Computed values

t-HfO2:Ni (P42/nmc) with 3.12% Ni on the cation sublattice and 1.56% charge-compensating V_O on the O sublattice, 0 GPa, Hf31NiO63 quasirandom supercell, single configuration
functional: r2SCAN+rVV10
remark: the tetragonal cell is distorted, and is tetragonal only on average; the atoms moved further after the cell was relaxed, which leaves some stress
average volume per cation: 32.93 Å3
net spin magnetization per simulation cell (FM initial moments): 2 Bohr magnetons

antipolar orthorhombic (Pbca) ZrO2 with Y on 12.5% of the cation sites and compensating vacancies on 3.12% of the O sites, with the dopants filling adjacent cation planes in turn, normal to the polar phase's c axis, no applied stress or strain, modeled with a Zr28Y4O62 cell
functional: r2SCAN+rVV10
average volume per cation: 34.33 Å3

polar orthorhombic (Pca21) Hf0.5Zr0.5O2 with Ce on 6.25% of the cation sites, (111) film at 0% biaxial strain, one quasi-random Hf15Zr15Ce2O64 cell, uniform polarization reversal with oxygen crossing the cation planes, through Pbcm
functional: r2SCAN+rVV10
VTS per cation: 33.41 Å3
theoretical bandgap energy (at the transition state): 2.39 eV

wz-AlN:Zn,Sn with 12.5% Zn and 12.5% Sn as percentages of all cation sites, 0 GPa, Al36Zn6Sn6N48 quasirandom supercell, single configuration
functional: r2SCAN+rVV10
average volume per cation: 22.18 Å3
axial ratio: 1.607
average internal structural parameter u: 0.3810

Zn/Zr co-doped zinc-blende AlN (25% Zn and 25% Zr, as fractions of cation sites), 0 GPa, Al24Zn12Zr12N48 quasirandom supercell, single configuration
functional: r2SCAN+rVV10
average volume per cation: 23.86 Å3

wurtzite GaN with Y on 33.3% of the cation sites, (0001) film at +2% biaxial strain, one quasi-random Ga32Y16N48 cell
functional: r2SCAN+rVV10
average volume per cation: 26.96 Å3
axial ratio: 1.496
average internal structural parameter u: 0.4002
(σxx + σyy)/2 with z along the plane normal, tensile positive: 4.6 GPa

layered hexagonal phase of Ga0.75Sc0.25N with an aluminum cation fraction of 25%, constrained to stay flat, 0 GPa, Ga24Sc12Al12N48 quasirandom supercell, single configuration
functional: r2SCAN+rVV10
average volume per cation: 22.41 Å3
axial ratio: 1.306

orthorhombic Pca2₁ HfO2, (001) film, -1% biaxial strain, homogeneous switching via Pbcm with O crossing the cation planes
functional: r2SCAN+rVV10
VTS per cation: 32.00 Å3
theoretical bandgap energy (at the transition state): 4.87 eV